According to r2SCAN+rVV10, PbSnSi2S6 (P312) has a mass density of 3.989 g/cm^3, a mean distance to the closest neighbouring atom of 2.270 angstrom, a lattice parameter a of 6.399 angstrom, a c of 6.743 angstrom and a mean distance between the S site and its first-shell neighbors of 2.137 angstrom.
According to GGA-PBEsol, MgCa2Se3 (Immm) has a m_h* (harmonic average over directions) of 0.375 mₑ, a G_VRH of 35.21 GPa, a Young's modulus (Voigt–Reuss–Hill average) of 87.15 GPa, a Poisson's ratio from the Hill-averaged bulk and shear moduli of 0.238 and an isotropic aggregate V_P of 5.059 km/s.
In experiments on unstrained YNi2B2C (I4/mmm), the band gap is 0 eV (a metal, no gap). According to HSE, yttrium nickel borocarbide (I4/mmm) (biaxially strained by +2.4% in the (100) plane, cell otherwise fixed) has a theoretical band gap E_g of 0.00 eV.
According to DD-RSH-CAM, delafossite CuYO2 (R-3m) has a strong-absorption onset (α = 10 μm⁻¹) of 5.164 eV, an optical reflectance for 589 nm light of 10.77 %, a refractive index at 589 nm of 1.977, an imaginary refractive index (589 nm) of 0.000, a refractive index at 193 nm of 1.319 and an imaginary refractive index (193 nm) of 1.246.
According to r²SCAN, TlLi2PO4 (I-42m) has a lattice parameter a of 5.260 angstrom, a c of 7.225 angstrom, a mass density of 5.204 g/cm^3 and a mean distance to the closest neighbouring atom of 1.837 angstrom.
At the r²SCAN level, CuRh (P4/nmm) (remark: without LO-TO splitting) shows a highest optical phonon frequency at Γ of 259 cm⁻¹.
According to GGA-PBEsol, PbNaSb (P4/nmm) has a V/N of 33.0 Å3/atom.
According to r²SCAN, PdRb2Te2 (Immm) has a mass density of 4.965 g/cm^3, a mean distance to the closest neighbouring atom of 3.075 angstrom, a lattice parameter a of 4.052 angstrom, a unit-cell edge length b of 8.171 angstrom, a c of 10.76 angstrom and a mean distance between the tellurium site and the 2 closest atoms of 2.671 angstrom.
At the r²SCAN level, BiIn3ZnTe4 (P1) shows an enthalpy of formation of -0.40 eV per atom.
At the rVV10 level, ordered PtS0.75Se1.25 (P3m1) (+2% (0001) biaxial strain) (remark: without LO-TO splitting) shows a highest optical phonon frequency at Γ of 282 cm⁻¹.
At the PET-OMat-S (machine-learned potential) level, TiCo2Al3 (P4/mmm) shows an elastic constant C44 of 128.8 GPa, a Poisson's ratio from the Hill-averaged bulk and shear moduli of 0.235, an isotropic aggregate V_P of 7.146 km/s, a polycrystalline transverse sound velocity of 4.205 km/s and a Debye temperature from elastic wave velocities of 588.7 K.
According to GGA-PBEsol, Ga2ZnAgTi2 (P-6m2) (under 12 GPa) has a density of states within about 0.2 eV of the Fermi energy of 0.619 states/eV per atom.